Ba4Sr2ZrO8 (I4/mmm) was studied in HSE06 hybrid DFT, where its calculated E_gap equals 4.2 eV.

Mg2IrAl3 (R-3m) was studied in DFT-LDA, where its calculated E_gap equals 0.0 eV.